Computed values

optB88-vdW//rev-vdW-DF2 gives the fragmentation of adsorbed CHCC into CH and C2 adspecies on Si-terminated NbSi2(10-12) (remark: not checked against measurements; the surface itself rearranges) a reaction energy with each species adsorbed separately of 0.46 eV.

ωB97M-V//r2SCAN+rVV10 predicts that the reaction O-H* + RuCpEt(CO)2 → O-Ru(C5H5)(CO)2* + C2H6 (RuCpEt(CO)2 = dicarbonyl(cyclopentadienyl)(ethyl)ruthenium) at a full inhibitor layer of (dimethylamino)trimethylsilane (bound by SiMe3(NMe2) + H* → SiC3H9* + C2H7N; 0.7 per nm²) on SiOCH model surface of methylated a-SiO2 (2.8 Si-CH3/nm², 1.4 OH/nm²) (1.45 nm² of surface per supercell) (remark: not checked against measurements; one patch of a glass that a learned potential made; the slab may have a lower form) has a reaction energy before product desorption, relative to the separated reactants of -0.12 eV and a reaction energy between isolated reactants and isolated products of 0.20 eV.